Simulation summary

Q: What does r2SCAN give for RuAl (CsCl prototype), Σ5 (210)[001] symmetric tilt GB, Cl on Ru site (substituting on the most compressed Ru site, one solute atom per 1.19 nm²) (remark: not checked against measurements)?
A: The segregation energy relative to a substitutional site in bulk RuAl (negative = favorable segregation) is 0.14 eV.